formula, symmetry, system, theory, remark, E_form [eV]
LaScNi4, "F-43m, cubic", "neutral scandium-on-lanthanum antisite, 24 atoms per supercell, pure elements as reference", mBEEF, doubtful: it includes the strain energy of another functional's geometry, -0.8
Zr6PdTe2, P31m, "neutral Zr vacancy (11-fold site), 27-atom cell, from the pure elements", PBEsol, -, 2.0